Simulation summary

Formula & System & Functional & Remark & Quadrupole coupling C_Q of ⁶⁷Zn [MHz] & Field-gradient asymmetry η \\
\hline
amorphous InGaZnO4 (cooled at 3 K/ps) & Zn atom (bonded to 5 O; to 4 O without the defect; 2.85 Å from the defect) at interstitial H (charge -1; as a hydroxyl; nearest metals Ga at 2.4 Å, Ga at 2.5 Å, Zn at 2.5 Å, Ga at 2.6 Å and In at 2.7 Å) & r2SCAN & such values missed their lab check; a learned potential made the glass; metals trap two of the electrons, and in HSE06 such forms are almost never as stable as charge +1; includes a lasting rearrangement of the glass & 21.8 & 0.54 \\